DFT results

| crystal | space group | case | theory | remark | result |
|---|---|---|---|---|---|
| α-cristobalite SiO2(101) surface with a single-silanol density of 4.9 nm⁻² | - | reaction O-H* + Ru(EtCp)(dmpd) → O-Ru(dmpd)* + EtCpH (first ligand exchange; dmpd = 2,4-dimethylpentadienyl), surface supercell of 1.63 nm² | r²SCAN+rVV10 | not checked against measurements | adsorption energy before reaction (negative if bound) -1.10 eV; reaction energy (from the separated reactants to the separated products) 1.62 eV; reaction energy (from the separated reactants to the separated products, at the best site found) 1.18 eV; reaction energy (from the separated reactants to the adsorbed products, before desorption) -0.14 eV; desorption energy of the gaseous product 1.76 eV |
| isolated Mo adatom on Cu(100) with 25% Sb in the top layer | - | - | transition-state theory on RPBE | not checked against measurements; the adatom is metastable, as it's lower once it enters or rearranges the surface; the added element's arrangement is assumed; the prefactor is assumed, and may be tenfold off; only a scale, as the barrier is under 3 kT | rate per path of exchange with a surface atom (25 °C) 3.5e+12 s⁻¹; rate per path of exchange with a surface atom (100 °C) 4.9e+12 s⁻¹; rate per path of exchange with a surface atom (250 °C) 7.8e+12 s⁻¹; rate per path of exchange with a surface atom (400 °C) 1.1e+13 s⁻¹ |
| clean (0001) surface of ruthenium | - | surface Ru atom (bonded to 9 Ru, and to Cl of the adsorbate; level with the adsorbate-free surface's top heavy atom; one of 4 alike) beside intact adsorbed WCl5, adsorbed at a surface density of 0.99 × 10¹⁴ per cm² | PBEsol ΔSCF on r²SCAN+rVV10 geometries | its lab check passed, but had no case like this; at best metastable, as a reacted form is lower | core-level Ru 3d5/2 binding energy (from the Fermi level, calibrated to one measured line) 279.68 eV; core-level Ru 3d5/2 binding-energy shift (relative to the substrate's own line) -0.31 eV |
| atomic H adsorbed on Al/Sc-terminated Al3Sc(111) precovered with 13.8 Al per nm² | - | 1.16 nm² cell | RPBE//rev-vdW-DF2 | the same calculation in rev-vdW-DF2 missed its lab check on clean surfaces | formation energy (against H2(g)) 0.18 eV; change in adsorption energy from the clean surface (positive if weaker) 0.48 eV |
| fluorinated rutile TiO2(110), with 5.2 terminal F and 5.2 bridging F per nm² | - | etch step *TiF + *O + HF(g) + HF(g) → *TiF-F + *O-H + HF(g) (HF splitting its H-F bond over TiF and O, with a second HF as the proton's relay), 1.15 nm² cell | HSE06-D3(BJ)//r²SCAN+rVV10 | not checked against measurements; sensitive to the slab's thickness; the surface is metastable, as it has a lower form | co-adsorption energy of both molecules before reaction (negative if bound) -0.60 eV; reaction energy (from the separated reactants to the separated products) 0.87 eV; reaction energy (from the separated reactants to the adsorbed products, before desorption) 0.56 eV |
| solid W(C8H10)(CO)3 (C8H10 has SMILES Cc1cccc(C)c1) | - | molecular solid, space group: P21/m, formula units per primitive cell: 2, packing: hypothetical, from the Cr analog | rev-vdW-DF2 | - | mean W-C bond length 2.242 Å; shortest intermolecular O-H contact 2.32 Å; shortest intermolecular C-H contact 2.62 Å; shortest intermolecular O-C contact 3.13 Å; shortest intermolecular W-C contact 4.19 Å |
| the gas-phase dissociative electron attachment e⁻ + AlI2 → AlI + I⁻ | - | - | B2GP-PLYP-D3(BJ)//ωB97X-D3(BJ) | not checked against measurements | thermochemical threshold energy at 0 K -1.21 eV |
| Y-doped SrHfO3 perovskite with 1 Y on Hf sites and 1 interstitial hydrogen per 8 f.u. | - | most stable configuration found, fully relaxed, P1 symmetry, pseudocubic a ≤ b ≤ c, clamped single-domain values at 0 K | LDA | not checked against measurements | permittivity between fields of ±1 MV/cm (along c) 29.4; polarization induced by 1 MV/cm (along c, in the stiffer sense) 2.48 μC/cm²; energy density stored at 1 MV/cm (along c, in the stiffer sense) 1.24 J/cm³; polarization induced by 1 MV/cm (along c, in the softer sense) 2.55 μC/cm²; energy density stored at 1 MV/cm (along c, in the softer sense) 1.28 J/cm³ |
| gaseous BH2Ph | - | name: phenylborane | ωB97M-V without VV10//ωB97X-D3(BJ) | - | dipole moment 1.58 D |
| trichromium silicide | Pm-3n, No. 223 | random vacancies on the Si sublattice, c = 6.2/100 per lattice site, or 25% relative to Si sites only, static ions, directional average | r²SCAN + Kubo-Greenwood on PBEsol geometries | not checked against measurements; the extrapolation to zero broadening is over 20% unsure | residual resistivity 50.7 μΩ cm; residual resistivity per defect concentration 8.1 μΩ cm per % of sites |
| hydrogenated amorphous silicon carbonitride (SiCN:H) with 39% H (modelled as Si36N22C28H54) | - | reaction Si-C + H2S → Si-SH + H-C of one molecule with one Si-C bond, at one 1.84 Å bond picked as typical, with the attacked Si bonded to 2 N and 2 C, and the leaving C to 2 H and 2 Si at angles of 106°, 113° and 114° to the bond | r²SCAN on r²SCAN+rVV10 geometries | not checked against measurements; the glass is a bond-switching model | energy of the molecule beside the bond before it reacts (relative to the free gas and the empty glass) 1.05 eV |
| clean Si0.75Ge0.25(001)-2×1 | - | band of the twist of SiH2 bonded to two Si (mixed with the wag of SiH2 bonded to two Si; one mode per cell) at the reacting site after the step Si2H6(g) → Si2H5* + H* (at the two atoms of one dimer (bare Si and bare Si)), simulation cell of 2.4 nm² | rev-vdW-DF2 | the product may have lower forms | harmonic wavenumber 632 cm-1 |
| V_O near the a-Al2O3/a-SiO2 interface | - | 0.9 Å into the amorphous SiO2 from interface 1, total charge 0, reaction: Si-Si + H2 → Si-H + H-Si | r²SCAN | one path at one site in one model; not checked against measurements | forward barrier 2.65 eV; reverse barrier 1.78 eV; reaction energy (final less initial state) 0.86 eV |
| elementary step H2* + I* → HI* + H* on tetragonal MoSi2(112) with Si termination | - | - | optB88-vdW//rev-vdW-DF2 | not checked against measurements | reaction energy (each species adsorbed separately) 0.82 eV |
| amorphous HfOF2 | - | reaction Hf* + F* + HBr(g) → HfBr* + HF(g) at a top Hf atom (originally bonded to 6 F), 1.39 nm² cell | rev-vdW-DF2//r²SCAN+rVV10 | not checked against measurements; one site of one small amorphous model | reaction energy of the ligand's uptake 0.29 eV |
| Sn-doped monoclinic HfO2 (P21/c) with 6.25% of cation sites substituted | - | fully relaxed, single Hf30Sn2O64 SQS | r²SCAN+rVV10 | - | monoclinic angle 99.1 degrees; volume per cation site 34.28 Å³ |
| gas-phase electron-impact dissociative ionization GeH2F + e⁻ → F⁺ + GeH2 + 2e⁻ | - | - | CCSD(T)//ωB97X-D3(BJ) | not checked against measurements | thermochemical threshold energy at 0 K 21.52 eV |
| the gas-phase dissociative electron attachment e⁻ + Si(CH2tBu)(OMe)3 → Si(OMe)3⁻ + CH2tBu | - | - | B2GP-PLYP-D3(BJ)//ωB97X-D3(BJ) | not checked against measurements | thermochemical threshold energy at 0 K 2.66 eV |
| intermetallic Cu3Au | Pm-3m, No. 221 | (111) coherent twin boundary, 3% compressive strain normal to the plane, including the work done against the constant normal stress | r²SCAN | not checked against measurements | fault energy 37.8 mJ/m² |
| aluminum | Fm-3m, No. 225 | O at a vacancy trap site | PBEsol on rescaled r²SCAN geometries | not checked against measurements | log10 of the vacancies per host atom needed to trap half of the O (100 °C) -1.4; log10 of the vacancies per host atom needed to trap half of the O (400 °C) -1.1; log10 of the vacancies per host atom needed to trap half of the O (800 °C) -0.9 |
| gas-phase dissociation IrCp(CO)(CNMe)⁺ → IrCp(CNMe)⁺ + CO | - | CNMe: methyl isocyanide | ωB97M-V//ωB97X-D3(BJ) | not checked against measurements; far from the other functionals | dissociation energy at 0 K 2.33 eV |
| ordered In0.75Al0.25As | P-43m, No. 215 | interstitial P atom, atomically ordered alloy | r²SCAN+rVV10 with HSE06 band edges | a lower state may be missing | zero phonon line (hole capture at charge 0) 0.72 eV; relaxation energy (hole capture at charge 0) 0.65 eV |
| hexagonal lanthanum oxide | P-3m1, No. 164 | La-site vacancy adjacent to a substitutional N impurity at the O site, global-minimum configuration found for each charge state | DD-r²SCAN | not checked against measurements | relaxation volume (charge +1, Fermi level at the valence band top) 2.7 Å³; relaxation volume (charge +1, Fermi level at the conduction band bottom) 3.2 Å³ |
| Si-terminated bare CoSi2(111) surface (outermost trilayer Si-Co-Si) | - | Al atom (in CH3AlCl; bonded to C and Cl, and to Co and 2 Si of the surface) of reacted AlMe2Cl (split into CH3AlCl (on Co and Si) and CH3 (on Si)), adsorbed at a surface density of 0.91 × 10¹⁴ per cm² | r²SCAN+rVV10 | other products may be lower | bond length Al-C 1.94 Å; bond length Al-Cl 2.30 Å; bond length Al-Co (to the surface) 2.34 Å; bond length Al-Si (to the surface) 2.71 Å; height above the adsorbate-free surface's top heavy atom 1.7 Å |